Computed values

## wurtzite GaN (P63mc), S on N's site next to a vacancy of Ga, charge 0, spin 1, about C1 symmetry, nucleus: Ga with 4 N at 1.93 to 1.96 Å, 1.93 Å from the atom with the most spin, the higher in isotropic coupling's size of 2 such
r2SCAN on HSE06 geometries results
remark: the isotropic part lacks core polarization; in a test radical the isotropic part was over 25% off the all-electron value
A_iso(⁶⁹Ga): -51.2 MHz
dipolar hyperfine coupling T(⁶⁹Ga) (A∥ = A_iso + 2T): 0.56 MHz